First-principles data

With GGA-PBE, we obtain for hexagonal Ta<sub>2</sub>NbN<sub>3</sub> (P-6) (-3.6% biaxial strain in the (0001) plane, other dimensions held) (remark: doubtful) an electronic density of states near the Fermi level (within about 0.2 eV) of 0.098 states/eV per atom.

Calculations on rhombohedral PbSn (R-3m) (+3% biaxial strain in the (10-10) plane, other dimensions held) with LDA (remark: without LO-TO splitting) yield an ω<sub>max</sub>(Γ) of 76 cm-1.